[PBE0-D3(BJ)//ωB97X-D3(BJ)] gas-phase dissociative ionization e⁻ + ZnMePh → ZnPh + CH3⁺ + 2 e⁻ (remark: not checked against measurements): thermochemical threshold Eth(0 K) = 13.04 eV